DFT results

tetragonal FeRh₂In in P4/mmm, No. 123, -4.5% [100] uniaxial strain
functional: N12
magnetic moment: 1.03 μ_B/atom